Computed values

Compound; System; Method; Remark; Result
(0001) face of beta-Si₃N₄ carrying 6.0 silicon-hydrogen bonds and 6.0 NH groups per square nanometre; reaction Si-H* + HfCl4 → Si-HfCl3* + HCl, 1.50 nm² cell; optB88-vdW//r2SCAN+rVV10; not checked against measurements; "reaction energy before product desorption, relative to the separated reactants 1.37 eV; reaction energy from the separated reactants to the separated products 1.57 eV; E_des of the gaseous product 0.21 eV"
aqueous [Fe(H2PO2)(H2O)5]²⁺; "octahedral, sextet, ligand bound by 1 O; ligand, in any protonation state: hypophosphite"; ωB97M-V/SMD//B3LYP-D4 with 12 explicit outer waters; -; total outer-water charge (IAO) 0.61 e
amorphous phase of In-Ga-Zn-O with 4:1:1 cation stoichiometry; "In atom (bonded to 5 O; 3.53 Å from the defect) at interstitial H (charge -1; as a hydroxyl; nearest metals In at 2.6 Å, In at 2.6 Å, Zn at 2.7 Å, In at 2.8 Å and In at 2.8 Å)"; LAK on r2SCAN geometries; "such values missed their lab check, which had only other elements; a learned potential made the glass; metals trap two of the electrons, and in HSE06 such forms are almost never as stable as charge +1"; C_Q(¹¹⁵In) 161 MHz
Si_i (intralayer) in free-standing monolayer 2H-MoTe₂; -; r2SCAN+rVV10; not checked against measurements; formation energy when neutral (from diamond-structure Si) 1.13 eV
clean W(110); ordered monolayer of the alkyne C14H26 (R-C≡CH → RCC* + ½ H2, R = dodecyl), 4.72 molecules per nm², 1 per cell; rev-vdW-DF2; "this kind of calculation missed its lab check; such tilts were far too large"; polar angle of the tail axis measured from the substrate normal 34 degrees
Si(100) (2×1) reconstructed surface with every dimer atom capped by one Cl; butanethiol adsorbed, 1.18 nm² cell; rev-vdW-DF2//r2SCAN+rVV10; not checked against measurements; energy change on adsorption of the intact molecule (negative if bound) -0.33 eV
zircon (ZrSiO₄); V_{Zr}, charge -3, spin 1/2, about Cs symmetry, nucleus: Zr with 8 O at 1.97 to 2.38 Å, 2.37 Å from the atom with the most spin; HSE06; "this charge is never the stable one; the state is in doubt; the isotropic part is numerically unsure by about 3 MHz; the isotropic part lacks core polarization"; ⁹¹Zr isotropic hyperfine coupling constant 7.97 MHz
the reaction AlH2(CH3)* → AlH2* + CH3* on Al-terminated RuAl(100); -; optB88-vdW//rev-vdW-DF2; the same calculation in rev-vdW-DF2 missed its lab check; "intrinsic activation energy of the surface step, from the adsorbed reactant 1.20 eV; ETS relative to the gas-phase reactant -1.20 eV"